When V3(P2O7)2 (P21/c) is calculated with r²SCAN+U, the average volume of vanadium atoms by Bader partitioning is 8.8 Å3, the average volume of phosphorus atoms by Bader partitioning is 2.8 Å3 and the average volume of oxygen atoms by Bader partitioning is 14.6 Å3.
We ran DFT (r2SCAN) on MgRuGe (I4mm) and found that its average volume of magnesium atoms by Bader partitioning is 5.4 Å3, its average volume of ruthenium atoms by Bader partitioning is 22.0 Å3 and its average volume of germanium atoms by Bader partitioning is 18.1 Å3.
When CaScBi2 (R-3m) is calculated with r²SCAN+rVV10, the average volume of calcium atoms by Bader partitioning is 15.4 Å3, the average volume of scandium atoms by Bader partitioning is 12.9 Å3 and the average volume of bismuth atoms by Bader partitioning is 45.8 Å3.
When Mn4GaSe8 (F-43m) is calculated with DFT (r2SCAN), the average volume of manganese atoms by Bader partitioning is 10.9 Å3, the average volume of gallium atoms by Bader partitioning is 15.3 Å3 and the average volume of selenium atoms by Bader partitioning is 28.6 Å3.
We ran DFT (r2SCAN) on SrNi2GeAs (I4mm) and found that its average volume of strontium atoms by Bader partitioning is 17.7 Å3, its average volume of nickel atoms by Bader partitioning is 14.2 Å3, its average volume of germanium atoms by Bader partitioning is 20.2 Å3 and its average volume of arsenic atoms by Bader partitioning is 22.2 Å3.
We ran r²SCAN+U+rVV10 on VO(SeO3)·H2O (P-1) and found that its average volume of vanadium atoms by Bader partitioning is 7.3 Å3, its average volume of hydrogen atoms by Bader partitioning is 1.9 Å3, its average volume of selenium atoms by Bader partitioning is 14.5 Å3 and its average volume of oxygen atoms by Bader partitioning is 14.1 Å3.
When RuPt8 (I4/mmm) is calculated with DFT (r2SCAN), the average volume of ruthenium atoms by Bader partitioning is 12.9 Å3 and the average volume of platinum atoms by Bader partitioning is 15.6 Å3.
We ran DFT (r2SCAN) on Ti8IrSn2 (Immm) and found that its average volume of titanium atoms by Bader partitioning is 13.4 Å3, its average volume of iridium atoms by Bader partitioning is 29.8 Å3 and its average volume of tin atoms by Bader partitioning is 29.7 Å3.
We ran r²SCAN+rVV10 on Ce4C2Br5 (Immm) and found that its average volume of cerium atoms by Bader partitioning is 22.0 Å3, its average volume of carbon atoms by Bader partitioning is 15.0 Å3 and its average volume of bromine atoms by Bader partitioning is 34.0 Å3.
We ran DFT (r2SCAN) on HfZr2C2 (Immm) and found that its average volume of hafnium atoms by Bader partitioning is 17.5 Å3, its average volume of zirconium atoms by Bader partitioning is 14.8 Å3 and its average volume of carbon atoms by Bader partitioning is 15.0 Å3.
When Tb4PtGa12 (Im-3m) is calculated with DFT (r2SCAN), the average volume of terbium atoms by Bader partitioning is 17.1 Å3, the average volume of platinum atoms by Bader partitioning is 24.0 Å3 and the average volume of gallium atoms by Bader partitioning is 18.5 Å3.
We ran DFT (r2SCAN) on Ga3Sn2 (R-3m) and found that its average volume of gallium atoms by Bader partitioning is 19.5 Å3 and its average volume of tin atoms by Bader partitioning is 27.1 Å3.
When CsPbCrCl6 (P312) is calculated with r²SCAN+U+rVV10, the average volume of cesium atoms by Bader partitioning is 39.1 Å3, the average volume of lead atoms by Bader partitioning is 24.8 Å3, the average volume of chromium atoms by Bader partitioning is 9.2 Å3 and the average volume of chlorine atoms by Bader partitioning is 32.7 Å3.
When CaAu2Ga2 (P4/nmm) is calculated with DFT (r2SCAN), the average volume of calcium atoms by Bader partitioning is 14.5 Å3, the average volume of gold atoms by Bader partitioning is 26.8 Å3 and the average volume of gallium atoms by Bader partitioning is 16.6 Å3.
When NiRh5S8 (F-43m) is calculated with DFT (r2SCAN), the average volume of nickel atoms by Bader partitioning is 13.1 Å3, the average volume of rhodium atoms by Bader partitioning is 14.6 Å3 and the average volume of sulfur atoms by Bader partitioning is 18.1 Å3.
We ran r²SCAN+rVV10 on C15H18O4 (P21) and found that its average volume of carbon atoms by Bader partitioning is 9.0 Å3, its average volume of hydrogen atoms by Bader partitioning is 6.5 Å3 and its average volume of oxygen atoms by Bader partitioning is 16.4 Å3.